First-principles data

| formula | symmetry | system | method | remark | result |
|---|---|---|---|---|---|
| 4H-CSi | #186 | iron interstitial, 4H polytype, charge -1, spin 1/2, about C1 symmetry, nucleus: C with 4 Si at 1.79 to 1.98 Å and 1 Fe at 2.00 Å, 2.0 Å from the atom with the most spin | DD-PBE0 on HSE06 geometries | - | carbon-13 contact hyperfine coupling -5.70 MHz; anisotropic ¹³C HFC A_aniso (A∥ = A_iso + 2A_aniso) 2.64 MHz; integrated spin magnetization in the atom's Voronoi volume 0.023 electrons |
| diamond (C) | - | substitutional nitrogen atom complexed with a hydrogen interstitial, charge +1, spin 1/2, about C3v symmetry, nucleus: C with 4 C at 1.52 to 1.54 Å, 3.66 Å from the atom with the most spin, mean of 3 alike | r2SCAN on HSE06 geometries | in a test radical the isotropic part was over 25% off the all-electron value | carbon-13 contact hyperfine coupling 10.2 MHz; anisotropic ¹³C HFC A_aniso (A∥ = A_iso + 2A_aniso) 1.71 MHz |